CdHfO3 in R-3
functional: SevenNet-0 (machine-learned potential)
energy of formation: -2.6 eV/atom